compound; symmetry; case; method; remark; γ_surf [J m-2]
lanthanum orthotantalate (010) surface; Pbca; -; r2SCAN; -; 1.01
Pt4Th3 (01-12) surface; R-3; -; r2SCAN; -; 1.34
InO6TaTlW (011) surface; Imma; -; r2SCAN; -; 0.76
N6Nb5 (11-20) surface; P63/mcm; -; r2SCAN; -; 2.25
NiPt3Si4 (210) surface; Pmn21; spin polarisation off; r2SCAN; -; 1.31
TlInCl2; Fm-3m; (111) surface; r2SCAN+rVV10; -; 0.28
BeCo3Ge3Ni2 (0001) surface; P63/mcm; -; r2SCAN; perhaps lowered by a distortion; 1.34
BaMgO2 (01-12) surface; P3121; -; r2SCAN; -; 1.08
Ba3AgCu2S3F3; Pmmn; (211) surface; r2SCAN; perhaps lowered by a distortion; 0.52
Au2In5K3 (101) surface; Ibam; -; r2SCAN; -; 0.34
Fe2MnSn3 (221) surface; Cmmm; -; r2SCAN; -; 1.07
Ca5YGe3; Pnma; (031) surface; r2SCAN; perhaps lowered by a distortion; 0.74